Task: estimate the HSE06 (relaxed in HSE06) result for self-trapped holes (a peroxide at charge +2) in amorphous In-Ga-Zn oxide (In:Ga:Zn = 5:1:6) (on atoms within a few Å of an O site at the top of the valence band, originally bonded to Zn at 1.89 Å, Zn at 1.93 Å, Zn at 1.95 Å, Zn at 2.04 Å) (remark: a learned potential made the glass; not checked against measurements, and a related check on crystals missed; one site in one model).
Answer: effective correlation energy U -0.96 eV

Q: What does rev-vdW-DF2 give for cyclo[C(CCH₂)CCHCHCH]* on Al/Ni-terminated NiAl(110)?
A: The net Bader charge on the adsorbate is -1.92 e, the work function change on adsorption (one adsorbate per 0.94 nm²) is -0.41 eV and the highest harmonic wavenumber of the adsorbate is 3122 cm-1.

Task: estimate the RPBE//rev-vdW-DF2 result for the reaction CH3NC(CH)O* → CH3NC(C)O* + H* on Ru(10-11) (remark: not checked against measurements).
Answer: reaction energy (each species adsorbed separately) -0.31 eV

Q: What does a mean-field microkinetic model on optB88-vdW//rev-vdW-DF2 (worse than guessing on published processes) give for thermal ALD of RuAl on Al-terminated RuAl(100) from RuCp2, then Al(C2H5)3 (doses: 10 Pa for 2 s then 100 Pa for 10 s, with 5 s purges) (remark: this model missed its lab check; the model has no sink for the precursor's carbon, so any that stays limits growth; no growth of RuAl; that may be false, as this functional puts deposition too far uphill; not yet steady)?
A: The net Al growth per cycle (100 °C) is 0.018 atoms/nm² and the net Ru growth per cycle (100 °C) is 0.00 atoms/nm².

Task: estimate the PBEsol ΔSCF on r²SCAN+rVV10 geometries result for an N atom (bonded to 2 C and Zr) of intact adsorbed Zr(NMe2)4 on pristine CoSi₂(111) terminated by a complete Si–Co–Si triple layer (coverage 0.91 × 10¹⁴ cm⁻²) (remark: its lab check passed, but had no case like this; the hole is probably overscreened in this small cell).
Answer: core-level N 1s binding energy (from the Fermi level, calibrated to one measured line) 398.26 eV

Q: What does LAK on r²SCAN geometries give for an O atom (bonded to 1 Ga and 3 Zn; 2.94 Å from the defect) at interstitial H (charge -1; as a hydroxyl; nearest metals Ga at 2.4 Å, Zn at 2.5 Å, Zn at 2.5 Å, Zn at 2.9 Å and Ga at 3.1 Å) in a-InGaZnO₄ at a low density of 5.53 g/cm³ (remark: such values missed their lab check; a learned potential made the glass; it may ionize in a larger cell; metals trap two of the electrons, and in HSE06 such forms are almost never as stable as charge +1; includes a lasting rearrangement of the glass; the sign means little, as η is near 1)?
A: The quadrupole coupling C_Q of ¹⁷O is 2.91 MHz.

Q: What does transition-state theory with Eckart tunneling on r²SCAN-D4//ωB97X-D3(BJ) give for the formation of W(NH₂NH)(OH)Cl₄ from WOCl₄ and N₂H₄ via gas-phase addition (remark: not checked against measurements; may be far slower at low pressure)?
A: The log10 of the rate constant in cm³ molecule⁻¹ s⁻¹ (100 °C, high-pressure limit) is -18.8, the log10 of the rate constant in cm³ molecule⁻¹ s⁻¹ (200 °C, high-pressure limit) is -18.1, the log10 of the rate constant in cm³ molecule⁻¹ s⁻¹ (300 °C, high-pressure limit) is -17.6 and the log10 of the rate constant in cm³ molecule⁻¹ s⁻¹ (400 °C, high-pressure limit) is -17.2.

Task: estimate the ωB97M-V//ωB97X-D3(BJ) result for the formation of the CaBr⁺/Br⁻ ion pair in electron collisions with free CaBr₂ molecules (remark: not checked against measurements).
Answer: thermochemical threshold energy at 0 K 7.04 eV

Q: What does r²SCAN ΔSCF on r²SCAN+rVV10 geometries give for a C atom (in a molecule with no bond to the surface; bonded to 3 C and Hf; one of 2 alike) of intact adsorbed Hf(MeCp)2Me(OMe) on am-SiO₂ with a surface OH concentration of 4.1 per nm² (coverage 0.69 × 10¹⁴ cm⁻²) (remark: not checked against measurements; one small patch, and a learned potential made the glass; the surface is metastable, as it has a lower form)?
A: The core-level C 1s binding-energy shift (relative to C bonded to 3 C and Hf in gaseous Hf(MeCp)2Me(OMe)) is 0.25 eV, the initial-state part of the C 1s shift (relative to C bonded to 3 C and Hf in gaseous Hf(MeCp)2Me(OMe)) is 0.90 eV and the final-state (screening) part of the C 1s shift (relative to C bonded to 3 C and Hf in gaseous Hf(MeCp)2Me(OMe)) is -0.65 eV.

Task: estimate the r²SCAN+rVV10 result for N₂O bound to hydroxylated α-Al₂O₃(0001), areal density of bridging OH 15.3/nm² (associative (non-dissociative) adsorption at 0.73 nm⁻²).
Answer: shortest hydrogen bond (O-H···O, from the surface's H to the acceptor) 2.23 Å, largest change in N-N bond length on adsorption -0.003 Å and largest change in N-O bond length on adsorption 0.001 Å

Task: estimate the transition-state theory on r²SCAN+rVV10 result for one H2 molecule in non-crystalline SiOₓ of composition x = 1.75 (Si₄₀O₇₀ cell) (bottleneck of one cell, ring = 10 Si + 9 O, d(bottleneck center–nearest atom) = 2.15 Å in the unperturbed host, guest–host d_min = 2.30 Å for H···O) (remark: not checked against measurements; the glass is a bond-switching model; uncertain by an order of magnitude or more; a real film may be far more permeable).
Answer: log10 of the permeability in mol/(m s Pa) (that cell's, dilute gas, 25 °C) -20.9, log10 of the permeability in mol/(m s Pa) (that cell's, dilute gas, 200 °C) -18.0, log10 of the permeability in mol/(m s Pa) (that cell's, dilute gas, 400 °C) -16.5 and log10 of the permeability in mol/(m s Pa) (that cell's, dilute gas, 900 °C) -14.9

Q: What does DFT-PBEsol give for a lone Ir adatom on 3% biaxially compressed W(110) (remark: not checked against measurements)?
A: The hopping diffusion barrier in the easiest direction is 0.957 eV.

Q: What does r²SCAN-D4/SMD//B3LYP-D4 give for Hf-O bond scission by aqueous HF₂⁻ in Hf(OH)₃-OSi(OH)₃ (a model cluster for Hf silicate) (extra explicit waters: 3, etchant: 1 M, path: new group binds to the metal first) (remark: this method missed its lab check; no saddle was found, so a constrained structure stands in for it; includes the metal's uptake of water; the metal may hold too few waters; forms with a further bridge, which can be much lower, were left out)?
A: The Gibbs energy of the fourth transition state relative to the separated reactants (Hf-O breaks, 25 °C) is -67.9 kJ/mol.

Q: What does DFT-PBEsol give for HfO₂ in the tetragonal P42/nmc structure with La replacing 12.5% of the cations, charge-balanced by vacancies on 3.12% of the O sites (zero stress, one Hf₂₈La₄O₆₂ special quasirandom structure (SQS)) (remark: the same calculation in r2SCAN+rVV10 missed its lab check; the tetragonal cell is distorted, and is tetragonal only on average; linear only in small fields; nearer to cubic than to tetragonal)?
A: The mean static permittivity (at fixed strain) is 34.0, the lowest principal static permittivity (at fixed strain) is 28.3, the middle principal static permittivity (at fixed strain) is 30.0 and the highest principal static permittivity (at fixed strain) is 43.6.

Q: What does harmonic transition-state theory on optB88-vdW//rev-vdW-DF2 give for the reaction Al(N(CH3)2)3I* → Al(N(CH3)2)2I* + N(CH3)2* on Al-terminated Al3Ta(110) (remark: the same calculation in rev-vdW-DF2 missed its lab check on barriers; the barrier may be too low, as DFT didn't follow the whole path)?
A: The log10 of the forward rate constant in s⁻¹ (200 °C) is 10.0, the log10 of the forward rate constant in s⁻¹ (300 °C) is 10.5, the log10 of the forward rate constant in s⁻¹ (400 °C) is 10.8 and the log10 of the backward rate constant in s⁻¹ (300 °C, per site at unit coverages) is 0.7.

Q: What does one-shot HSE06 on r²SCAN+rVV10 orbitals and geometries give for an unsupported 12-cation-layer ZrO₂ (010) slab cleaved from the monoclinic P21/c phase (unpassivated) (remark: not checked against measurements; the k-mesh can miss a band edge)?
A: The electron affinity (from the bulk band edge, mean of both faces) is 3.48 eV.

Q: What does RPBE + transition-state theory with r²SCAN vibrations give for hexagonal pentatitanium trisilicide (P6₃/mcm) (Si-rich by 0.2 at.%) (remark: the same calculation in r2SCAN missed its lab check on diffusion in compounds; a lower path may exist)?
A: The Arrhenius activation energy at 300 °C of the net-transport (not tracer) diffusivity of whole formula units (along c) is 3.13 eV, the log10 of the net-transport (not tracer) diffusivity of whole formula units in cm²/s at 100 °C (along c) is -44.2, the log10 of the net-transport (not tracer) diffusivity of whole formula units in cm²/s at 300 °C (along c) is -29.4 and the log10 of the net-transport (not tracer) diffusivity of whole formula units in cm²/s at 400 °C (along c) is -25.3.

Q: What does hybrid DFT (HSE06) give for Pt on the Zn site in wurtzite zinc(II) oxide (P6₃mc) (charge +2, spin 1, about C3v symmetry, nucleus: Zn with 4 O at 1.94 to 2.02 Å, 3.36 Å from the atom with the most spin, mean of 6 alike) (remark: the ground state is unsure; the isotropic part lacks core polarization)?
A: The isotropic ⁶⁷Zn hyperfine coupling a is -1.25 MHz and the axial ⁶⁷Zn hyperfine coupling b (A∥ = a + 2b) is 0.62 MHz.

Q: What does detailed balance with unit sticking on r²SCAN+rVV10//rev-vdW-DF2 give for SiBr2 adsorbed on Si-terminated TiSi(210) (axes b < c < a) (remark: the same calculation in rev-vdW-DF2 missed its lab check on binding energies)?
A: The log10 of the desorption rate constant in s⁻¹ (200 °C) is -12.3, the log10 of the desorption rate constant in s⁻¹ (300 °C) is -7.3 and the log10 of the desorption rate constant in s⁻¹ (400 °C) is -3.7.

Task: estimate the DFT (LDA) result for a bilayer of α-In2Se3 (fourfold side down) on α-In2Se3 (fourfold side up) midway between AcBbA BcCaB and AcBbA CaAbC stacking (planes listed from the bottom, A/B/C for anions, vertical displacement field given as D/ε0, positive values point upward, atomic coordinates frozen) (remark: not checked against measurements).
Answer: energy relative to AcBbA BcCaB stacking at -2 V/nm 21.61 meV per unit cell, energy relative to AcBbA BcCaB stacking at -1 V/nm 21.58 meV per unit cell, energy relative to AcBbA BcCaB stacking at -0.4 V/nm 21.54 meV per unit cell, energy relative to AcBbA BcCaB stacking at 0 V/nm 21.50 meV per unit cell, energy relative to AcBbA BcCaB stacking at 0.4 V/nm 21.45 meV per unit cell and energy relative to AcBbA BcCaB stacking at 1 V/nm 21.37 meV per unit cell

Q: What does rev-vdW-DF2//r²SCAN+rVV10 give for the reaction Ru(tmm)(CO)3 → C7H5O3Ru* + H* (by C-H scission; Ru(tmm)(CO)3 = tricarbonyl(trimethylenemethane)ruthenium) on clean Pt(111) surface (1.07 nm² supercell) (remark: r2SCAN+rVV10 missed its lab check on barriers; its electronic state is in doubt)?
A: The transition-state energy (relative to the separated reactants) is -2.33 eV.

Q: What does r²SCAN+rVV10 give for the band of the Hf-Cl stretch of Cl bonded to Hf (2 modes per cell) at the reacting site after the step HfCl4 → HfCl3* + Cl* on bare Ge(100), with buckled dimers (p(2×2)) (1.3 nm² cell) (remark: not checked against measurements; this method's intensities are noisy on Si and Ge, and weak ones by twofold or more; the product may have lower forms)?
A: The infrared intensity (per cell, field normal to the surface) is 34 km/mol.

Task: estimate the HSE06 ΔSCF on r²SCAN+rVV10 geometries result for an O atom (bonded to H and C) of gaseous tert-butanol (tBuOH) (one molecule in free space).
Answer: core-level O 1s binding energy (from the vacuum level, calibrated to one measured line) 538.27 eV and core-level O 1s binding-energy shift (relative to O bonded to 2 H in gaseous H2O) -1.63 eV

Q: What does r²SCAN-D4//PBE0-D3(BJ) give for the gas-phase reaction Mg(OEt)2 + H2O → Mg(OH)(OEt) + EtOH (remark: not checked against measurements; the saddle lies below the separated products; the reactants first form a complex; the barrier from the reactants' complex may be much higher)?
A: The activation enthalpy at 298 K (one step, from separated reactants) is -92.7 kJ/mol.